Computed values

DFT (r2SCAN) gives Mn3Nb8O16 (P-1, triclinic) a bulk modulus of 126 GPa.